formula  symmetry  system  method  remark  result
Ga3AsSb2  #119  (100) slab, 6.3 Å thick film  PET-OMAD-S (machine-learned potential)  -  specific surface energy 0.55 J/m²
wurtzite aluminum arsenide  #186  Se incorporated on the As sublattice, substitution level 1/18  PBEsol  doubtful  energy of substitution 0.39 eV
ZnCdTe2  #8  -  PBEsol  -  theoretical density 5.822 g cm⁻³; average nearest-neighbor distance 2.673 Å; lattice parameter a 14.69 Å; b 4.424 Å; unit-cell parameter c 7.713 Å; β (conventional cell) 99.80 degrees
tetragonal lanthanum dicarbide  #139  (110) slab, 16.5 Å thick film  optB88-vdW  -  work function 2.40 eV
KRbAgAlF6  F-43m  -  PBEsol  -  computed largest gap near EF 3.010 eV; computed gap between the highest occupied and lowest unoccupied levels 3.010 eV
Hf3SnGe2Si2O16  P1  -  HSE06@PBE  -  computed E_gap 5.45 eV
sulvanite-type copper tantalum sulfide  -  neutral antisite Cu on the Ta sublattice, 32-atom host supercell, chemical potentials taken from the elemental phases  r2SCAN  doubtful: it includes the strain energy of another functional's geometry  defect formation enthalpy ΔHf 5.15 eV
GaAl2InSe6  #8  2D slab, 1L nanosheet  LDA  doubtful  ionization potential 5.80 eV